crystalline Ta3W on amorphous Al2O3 by r2SCAN (remark: a learned potential made the glass) → electrode work function (WF) after interface cleavage 4.759 eV, W_sep (unrelaxed) 3.220 J m-2
single-layer ZrS3 contacted by IrTe2 by r2SCAN+rVV10 → Wad (unrelaxed) 0.290 J m-2, interlayer distance 3.424 angstrom, work function Φ of the contact 5.170 eV
CdS/MgS on Zn0.375Cd0.625S(001) by HSE06 with spin–orbit coupling → conduction-band edge of MgS above that of CdS 1.480 eV, valence-band edge of CdS above that of MgS 0.967 eV, calculated energy gap of CdS 2.054 eV, calculated energy gap of MgS 4.501 eV
rhombohedral LaCuO3(10-14)/orthorhombic Cs2Se3(010) interface by r2SCAN+rVV10 with HSE06 band edges (remark: this method failed a lab check: a barrier's change between two metals on one substrate) → electron Schottky barrier 1.16 eV, hole Schottky barrier 0.48 eV
W-ended W2B(001)/Ca(111) interface by r2SCAN+rVV10 → work of separation W_sep 2.34 J m-2, work of adhesion Wad (at most 2γ_metal) 1.12 J m-2, equilibrium contact angle 0 °, interfacial distance 2.62 angstrom
WB2/6H-SiC(0001) Schottky contact by r2SCAN with HSE06 band edges (remark: this method failed its lab check) → electron Schottky barrier 0.94 eV, hole Schottky barrier 1.96 eV
single-layer MoSSe (S side down) contacted by Mo(110) by r2SCAN+rVV10 with HSE06 band edges (remark: this method failed a lab check: a barrier's change between two contacts, against spectra) → electron Schottky barrier 0.667 eV, hole Schottky barrier 1.281 eV
a-HfO2/crystalline CuIr interface, with 4.5 O/nm² at the interface by r2SCAN (remark: a learned potential made the glass) → electrode work function (WF) after interface cleavage 6.083 eV, W_sep (unrelaxed) 1.911 J m-2